Calculated properties

A surface Cu atom (bonded to 7 Cu, and to N of the adsorbate; 0.1 Å above the adsorbate-free surface's top heavy atom; one of 3 alike) beside the adsorbed product of the step N2H4 → NHNH2* + H* (N2H4 dissociates at a bond to H) on bare Cu(110) (coverage 0.93 per nm²) was studied in RPBE ΔSCF on r2SCAN+rVV10 geometries (remark: the product may have lower forms), where its core-level Cu 2p3/2 binding energy (from the Fermi level, calibrated to one measured line) equals 932.43 eV and its core-level Cu 2p3/2 binding-energy shift (relative to the substrate's own line) equals -0.38 eV.